First-principles data

According to vdW-DF-cx, ZrTe (Fm-3m) has an electronic density of states near the Fermi level (within about 0.2 eV) of 1.026 states/eV per atom, a mean magnitude of the group velocity on the Fermi surface of 5.815 10⁵ m/s and a total energy with respect to the P-6m2 structure of 404.5 meV per atom.
According to DFT-PBEsol, trigonal La6Co2Ni (P-31m) has an electronic density of states near the Fermi level (within about 0.2 eV) of 1.048 states/eV per atom, a Hill-averaged shear modulus GH of 10.80 GPa, an E_VRH of 28.09 GPa, an elastic stiffness coefficient c11 of 45.44 GPa, an elastic stiffness coefficient c12 of 17.69 GPa and an elastic stiffness coefficient c13 of 12.83 GPa.
At the DFT-PBEsol level, rhombohedral Ni2Cu4Al (R3m) shows an electronic density of states near the Fermi level (within about 0.2 eV) of 0.649 states/eV per atom and a maximum local spin moment of 0.274 μB.
According to r²SCAN+D3(BJ), orthorhombic RbNbH6 (Pmmm) (at 2.5 GPa) has an electronic density of states near the Fermi level (within about 0.2 eV) of 0.302 states/eV per atom.
At the r²SCAN+D3(BJ) level, PdHF6 (C2/m) (-1.5% biaxial strain in the (001) plane) (remark: doubtful: the average over energy may be far from the value at the Fermi level itself, and can even change the other way) shows an electronic density of states near the Fermi level (within about 0.2 eV) of 0.664 states/eV per atom.
At the DFT-PBEsol level, monoclinic ZrTi2V6 (C2/m) (at 10 GPa) shows an electronic density of states near the Fermi level (within about 0.2 eV) of 1.521 states/eV per atom.
According to WC, rhombohedral Pt2Pb5 (R-3m) has an electronic density of states near the Fermi level (within about 0.2 eV) of 0.510 states/eV per atom.
At the r²SCAN+rVV10 level, trigonal Sn2TiSe6 (P-31m) shows an electronic density of states near the Fermi level (within about 0.2 eV) of 0.171 states/eV per atom.